DFT results

At the r2SCAN + spin-orbit coupling level, electrons in PdZnF6 [R-3] shows a 900 K Seebeck coefficient when doped to 1e+18 carriers per cubic centimeter of -862 μV K⁻¹, a 900 K Seebeck coefficient when doped to 1e+19 carriers per cubic centimeter of -663 μV K⁻¹, a 900 K Seebeck coefficient when doped to 1e+20 carriers per cubic centimeter of -465 μV K⁻¹ and a 900 K Seebeck coefficient when doped to 1e+21 carriers per cubic centimeter of -267 μV K⁻¹.
At the HSE06 + spin-orbit coupling level, holes in CdHg2TeSe2 [Cmc21] shows a 900 K Seebeck coefficient when doped to 1e+18 carriers per cubic centimeter of -136 μV K⁻¹, a 900 K Seebeck coefficient when doped to 1e+19 carriers per cubic centimeter of 206 μV K⁻¹, a 900 K Seebeck coefficient when doped to 1e+20 carriers per cubic centimeter of 238 μV K⁻¹ and a 900 K Seebeck coefficient when doped to 1e+21 carriers per cubic centimeter of 91 μV K⁻¹.
According to r2SCAN + spin-orbit coupling, electrons in Cd3ZnO4 [Pmn21] (remark: The undoped crystal's own electrons and holes change the coefficient by 10 μV/K or more up to 10¹⁸ per cm³ at 600 K and up to 10¹⁹ at 900 K, and the second set's often at heavier doping and lower temperature too. Those values hang on the gap, and on giving electrons and holes the same relaxation time. r2SCAN usually makes a gap too narrow. HSE06 gives these bands a gap of 1.29 eV) has a 900 K Seebeck coefficient when doped to 1e+18 carriers per cubic centimeter of -141 μV K⁻¹, a 900 K Seebeck coefficient when doped to 1e+19 carriers per cubic centimeter of -142 μV K⁻¹ and a 900 K Seebeck coefficient when doped to 1e+20 carriers per cubic centimeter of -74 μV K⁻¹.
According to HSE06 + spin-orbit coupling, holes in Ba(OH)2·3H2O [Pnma] (remark: The holes are so heavy that they may hop rather than move in bands, which the calculation assumes) has a 900 K Seebeck coefficient when doped to 1e+18 carriers per cubic centimeter of 847 μV K⁻¹, a 900 K Seebeck coefficient when doped to 1e+19 carriers per cubic centimeter of 648 μV K⁻¹, a 900 K Seebeck coefficient when doped to 1e+20 carriers per cubic centimeter of 450 μV K⁻¹ and a 900 K Seebeck coefficient when doped to 1e+21 carriers per cubic centimeter of 252 μV K⁻¹.
At the r2SCAN + spin-orbit coupling level, electrons in NbCaO4 [P-1] shows a 900 K Seebeck coefficient when doped to 1e+18 carriers per cubic centimeter of -795 μV K⁻¹, a 900 K Seebeck coefficient when doped to 1e+19 carriers per cubic centimeter of -597 μV K⁻¹, a 900 K Seebeck coefficient when doped to 1e+20 carriers per cubic centimeter of -398 μV K⁻¹ and a 900 K Seebeck coefficient when doped to 1e+21 carriers per cubic centimeter of -202 μV K⁻¹.
At the r2SCAN + spin-orbit coupling level, electrons in AlZnLa3S7 [P63] shows a 900 K Seebeck coefficient when doped to 1e+18 carriers per cubic centimeter of -700 μV K⁻¹, a 900 K Seebeck coefficient when doped to 1e+19 carriers per cubic centimeter of -501 μV K⁻¹, a 900 K Seebeck coefficient when doped to 1e+20 carriers per cubic centimeter of -304 μV K⁻¹ and a 900 K Seebeck coefficient when doped to 1e+21 carriers per cubic centimeter of -117 μV K⁻¹.
According to r2SCAN + spin-orbit coupling, holes in ScSb3Te6 [R-3m] (remark: The undoped crystal's own electrons and holes change the coefficient by 10 μV/K or more up to 10¹⁸ per cm³ at 600 K and up to 10¹⁹ at 900 K, and the second set's often at heavier doping and lower temperature too. Those values, of which some even have their sign reversed, hang on the gap, and on giving electrons and holes the same relaxation time. r2SCAN usually makes a gap too narrow. HSE06 gives these bands a gap of 0.87 eV) has a 900 K Seebeck coefficient when doped to 1e+18 carriers per cubic centimeter of -8 μV K⁻¹, a 900 K Seebeck coefficient when doped to 1e+19 carriers per cubic centimeter of 286 μV K⁻¹, a 900 K Seebeck coefficient when doped to 1e+20 carriers per cubic centimeter of 308 μV K⁻¹ and a 900 K Seebeck coefficient when doped to 1e+21 carriers per cubic centimeter of 126 μV K⁻¹.
At the HSE06 + spin-orbit coupling level, electrons in Ag2Cu2TiS4 [I-42m] shows a 900 K Seebeck coefficient when doped to 1e+18 carriers per cubic centimeter of -788 μV K⁻¹, a 900 K Seebeck coefficient when doped to 1e+19 carriers per cubic centimeter of -590 μV K⁻¹, a 900 K Seebeck coefficient when doped to 1e+20 carriers per cubic centimeter of -393 μV K⁻¹ and a 900 K Seebeck coefficient when doped to 1e+21 carriers per cubic centimeter of -206 μV K⁻¹.
At the HSE06 + spin-orbit coupling level, holes in Y2TeO6 [P212121] (remark: The holes are so heavy that they may hop rather than move in bands, which the calculation assumes) shows a 900 K Seebeck coefficient when doped to 1e+18 carriers per cubic centimeter of 859 μV K⁻¹, a 900 K Seebeck coefficient when doped to 1e+19 carriers per cubic centimeter of 661 μV K⁻¹, a 900 K Seebeck coefficient when doped to 1e+20 carriers per cubic centimeter of 462 μV K⁻¹ and a 900 K Seebeck coefficient when doped to 1e+21 carriers per cubic centimeter of 262 μV K⁻¹.
At the HSE06 + spin-orbit coupling level, electrons in AgInSe2 [Pna21] shows a 900 K Seebeck coefficient when doped to 1e+18 carriers per cubic centimeter of -355 μV K⁻¹, a 900 K Seebeck coefficient when doped to 1e+19 carriers per cubic centimeter of -174 μV K⁻¹ and a 900 K Seebeck coefficient when doped to 1e+20 carriers per cubic centimeter of -61 μV K⁻¹.
At the HSE06 + spin-orbit coupling level, holes in TlGaSe2 [I4/mcm] shows a 900 K Seebeck coefficient when doped to 1e+18 carriers per cubic centimeter of 266 μV K⁻¹, a 900 K Seebeck coefficient when doped to 1e+19 carriers per cubic centimeter of 401 μV K⁻¹, a 900 K Seebeck coefficient when doped to 1e+20 carriers per cubic centimeter of 214 μV K⁻¹ and a 900 K Seebeck coefficient when doped to 1e+21 carriers per cubic centimeter of 62 μV K⁻¹.
At the HSE06 + spin-orbit coupling level, electrons in TlAlF4 [I4/mcm] shows a 900 K Seebeck coefficient when doped to 1e+18 carriers per cubic centimeter of -696 μV K⁻¹, a 900 K Seebeck coefficient when doped to 1e+19 carriers per cubic centimeter of -498 μV K⁻¹, a 900 K Seebeck coefficient when doped to 1e+20 carriers per cubic centimeter of -303 μV K⁻¹ and a 900 K Seebeck coefficient when doped to 1e+21 carriers per cubic centimeter of -127 μV K⁻¹.